DFT results

Calculations on Ba replacing Hf (BaHf) in baddeleyite-type hafnia (charge -1, spin 1/2, about C1 symmetry, nucleus: Hf with 7 O at 2.04 to 2.21 Å, 2.16 Å from the atom with the most spin) with HSE06 (remark: this charge is never the stable one) yield a Voronoi atomic spin population ρ of -0.007 electrons, a site-projected net spin of p character (PAW sphere) of -0.001 electrons and a d-orbital spin population in the atom's PAW sphere of -0.006 electrons.